Calculated properties

- AsTe2 (space group C2): r2SCAN+rVV10 volume per atom 31.5 A^3/atom
- Ge1 N2 O1 Zn2 (space group I4̄m2), temperature: 300, grain: 20: r2SCAN c-axis lattice thermal conductivity at 300 K from the Boltzmann transport equation with r2SCAN 42.20 W/mK
- Hf1 O8 Sr1 V2 (space group P1̄): r2SCAN+U theoretical E_gap 2.83 eV
- Au2 Cu1 Nb1 Se3 Te1 (0 1 0) surface (space group Cm): r2SCAN surface energy γ 0.43 J/m²